{"formula": "Zr2VAl3 intermetallic", "sg": "R-3m", "case": "(11-23) surface plane", "xc": "PBEsol", "surface energy [J/m²]": 1.96}